DFT results

According to r2SCAN, Ga₃Ni₇ (C2/m, #12) has a stiffness matrix element C46 of 5.8 GPa.

At the r2SCAN level, In₄ScY₅ (P4/mmm, #123) shows an orbital-resolved DOS at E_F for Y 4d (eV⁻¹ per Y atom) of 0.60, an orbital-resolved DOS at E_F for Sc 3d (eV⁻¹ per Sc atom) of 0.72, an orbital-resolved DOS at E_F for In 5s (eV⁻¹ per In atom) of 0.030 and an orbital-resolved DOS at E_F for In 5p (eV⁻¹ per In atom) of 0.20.

According to r2SCAN, Al₂Ga₉Mg (P4/mmm, #123) (remark: elastically unstable) has a density of 5.61 g/cm^3.

According to r2SCAN+rVV10, Cl₃CsNaRb (P2₁/m, #11) has a mean atomic volume of 32.5 Å^3/atom.

At the r2SCAN level, Au₃Bi₂Ga (Imm2, #44) shows a Fermi-level density of states g(E_F) in the presence of SOC of 0.38 per eV per atom.

According to r2SCAN, AgCuLa₂ (Pmc2₁, #26) has a ρ × λ (worst axis) of 39.7 ×10⁻¹⁶ Ω m².

At the r2SCAN level, Y3Ni4P4 (Immm) shows a stiffness matrix element C44 of 88.8 GPa, a stiffness matrix element C55 of 111 GPa and a stiffness matrix element C66 of 77.4 GPa.

At the r2SCAN level, B₂LaNi₈Sr (P6/mmm, #191) shows a Drude plasma energy ħΩ_p of 3.04 eV, a Fermi velocity v_F (rms) of 3.78 ×10⁵ m/s, a ρ_0 × λ of 20.9 ×10⁻¹⁶ Ω m², a lowest free-carrier plasma energy of 2.08 eV, a maximum plasma energy ħω_p of 4.36 eV and a resistivity scaling figure of merit ρλ for the best axis of 10.3 ×10⁻¹⁶ Ω m².

According to r2SCAN, AlCa₂Ge₃Ni₄ (P-4m2, #115) (remark: metallic, and in good metals electrons carry most of the heat) has a B/G of 2.60, a longitudinal speed of sound of 5.27 km s⁻¹, a transverse speed of sound of 2.66 km s⁻¹, an average sound velocity of 2.98 km s⁻¹, a Debye temperature θ_D of 352 K and a κ_ph,min of 0.92 W/mK.

According to r2SCAN, AlAs₂Ni₉ (P4/mmm, #123) has a number of 3d electrons per nickel atom in filled states of 8.9, an occupied Ni 3d band centre relative to E_F of -2.12 eV, a number of 3p electrons per aluminum atom in filled states of 2.4, an occupied Al 3p band centre relative to E_F of -4.43 eV, a number of 4s electrons per arsenic atom in filled states of 1.7 and an occupied As 4s band centre relative to E_F of -12.83 eV.

At the r2SCAN+SOC level, ordered Ba₀.₇₅Ca₀.₂₅Te (Cmmm, #65) shows a spin splitting of the valence band of 0.00 meV, an α (VB spin splitting) of 0.00 eV Å, a magnitude of the conduction-band spin splitting of 0.00 meV and a CB spin-splitting coefficient α of 0.00 eV Å.

At the r2SCAN+U level, O₃PuTl (Fd-3m, #227) shows an E_form of -2.34 eV per atom.